HSE06 gives ScMn2Si2 (I4/mmm) a calculated band gap E$_g$ of 0.00 eV. r²SCANh gives F$_2$O$_6$P$_2$Te (P$\bar{3}$) (+1% equibiaxial strain in (0001)) a calculated band gap E$_g$ of 4.94 eV. WC predicts that CaNbO$_3$ (R$\bar{3}$c) has a calculated band gap E$_g$ of 0.00 eV. HSE06 gives Ba$_3$MgTe$_4$ (Pm$\bar{3}$m) a calculated band gap E$_g$ of 0.37 eV. MS-B86bl predicts that As$_2$CrCu$_3$ (P$\bar{4}$m2) has a calculated band gap E$_g$ of 0.00 eV. HSE03 predicts that Se$_2$V (P6$_3$/mmc) (same cell size and shape as VS$_2$) has a calculated band gap E$_g$ of 0.00 eV. HSE06 predicts that Cu$_3$La$_6$Ni (Amm2) (+1% strain along the [010] axis, no transverse cell relaxation) has a calculated band gap E$_g$ of 0.00 eV. PBEsol predicts that AlMnNiW (F$\bar{4}$3m) (+3% [001]/[110] shear strain) has a calculated band gap E$_g$ of 0.00 eV. HSE06 predicts that HgGa4Sb4S (R3m) (on the lattice of HgIn4Sb4S) has a calculated band gap E$_g$ of 0.00 eV. SOGGA11-X gives cubic O$_2$Zr (Fm$\bar{3}$m) a calculated band gap E$_g$ of 7.18 eV. Experiment gives it a band gap of 5.8 eV (cubic fluorite, indirect). LAK gives ordered Mg$_{0.5}$Cd$_{0.5}$S (P$\bar{4}$m2) a calculated band gap E$_g$ of 2.88 eV. LDA gives Na$_2$SbSe$_4$Tl (I$\bar{4}$2m) a calculated band gap E$_g$ of 1.39 eV. DD-r²SCANH gives BeCdSeTe (Pmm2) a calculated band gap E$_g$ of 2.21 eV. PBEsol+DMFT gives NiTaW (Ima2) a calculated band gap E$_g$ of 0.00 eV. HSE06 predicts that Ge3Sn2C3 (Fmm2) has a calculated band gap E$_g$ of 0.45 eV. HSE06 predicts that MgH4O2I2 (C2/m) has a calculated band gap E$_g$ of 4.96 eV. HSEsol gives ordered LiIn$_{0.5}$Ga$_{0.5}$Te$_2$ (I$\bar{4}$) (under an applied pressure of 8 GPa) a calculated band gap E$_g$ of 2.29 eV. CAM-B3LYP predicts that ordered In$_{0.4}$Al$_{0.6}$P$_{0.2}$As$_{0.8}$ (I$\bar{4}$m2) (under an applied pressure of 8 GPa) has a calculated band gap E$_g$ of 4.53 eV. HSE06 gives Ge$_5$Pb$_3$ (Amm2) (under biaxial strain of +2.25% in the (010) plane, other dimensions fixed) a calculated band gap E$_g$ of 0.00 eV. mBEEF predicts that ordered CdBeS$_{1.5}$Se$_{0.5}$ (Amm2) has a calculated band gap E$_g$ of 2.27 eV. HSE06 gives MgSe$_3$Zn$_2$ (Cmc2$_1$) a calculated band gap E$_g$ of 2.94 eV. LDA predicts that AsBi$_3$Y$_4$ (Cmmm) has a calculated band gap E$_g$ of 0.00 eV. r²SCAN+rVV10 predicts that ordered Zr$_{0.5}$Ti$_{0.5}$S$_2$ (P$\bar{3}$m1) has a calculated band gap E$_g$ of 0.52 eV. HISS gives As2O3 (P31c) a calculated band gap E$_g$ of 4.66 eV. When As2O3 (monoclinic, P21/c) is measured, the band gap is 4.0 eV.